DFT results

1. Ba2CdZnO4 in #8: r²SCAN magnetization M 0.00 μ_B/atom
2. AlSeBr in #14: r2SCAN+rVV10 magnetization M 0.00 μ_B/atom
3. LaB2C6 in #65: r²SCAN magnetization M 0.00 μ_B/atom
4. N2BrCl in #160: r2SCAN+D4 magnetization M 0.00 μ_B/atom
5. Li2Ga3SbO8 in #166: r²SCAN magnetization M 0.00 μ_B/atom
6. LiRuO2 in #58: r²SCAN (remark: the magnetic order is undecided) magnetization M 0.06 μ_B/atom
7. CsSnO(BO3) in #189: r²SCAN magnetization M 0.00 μ_B/atom
8. Ca2PbCl6 in #58: GGA-PBEsol magnetization M 0.00 μ_B/atom
9. ReNi4 in #87: GGA-PBE magnetization M 0.00 μ_B/atom
10. PdBeAs in #216: r²SCAN magnetization M 0.00 μ_B/atom
11. K2SiO3 in #63: r²SCAN magnetization M 0.00 μ_B/atom
12. SrAg2Br4 in #139: r²SCAN magnetization M 0.00 μ_B/atom
13. ScNi3B2 in #74: r²SCAN magnetization M 0.00 μ_B/atom
14. Li2HgPb in #225: r2SCAN+rVV10 magnetization M 0.00 μ_B/atom
15. Rb4K6Tl5Cl15 in C2/m: r2SCAN+rVV10 magnetization M 0.00 μ_B/atom
16. ThAg2P2 in #164: r²SCAN magnetization M 0.00 μ_B/atom
17. Zr2Pt in #140: r²SCAN magnetization M 0.00 μ_B/atom
18. Li3GeO in #123: r²SCAN magnetization M 0.00 μ_B/atom
19. zircon-type ScAsO4 in #141: r2SCAN+D4 magnetization M 0.00 μ_B/atom
20. Rh2FeAl in #225: r²SCAN magnetization M 1.13 μ_B/atom
21. CsY(CN2)F2 in #129: r²SCAN magnetization M 0.00 μ_B/atom
22. MoSe2 in #12: HSE06+D3 magnetization M 0.00 μ_B/atom
23. Li3HS in #127: r2SCAN+rVV10 magnetization M 0.00 μ_B/atom
24. tetragonal Sr2ZnMoO6: r²SCAN magnetization M 0.00 μ_B/atom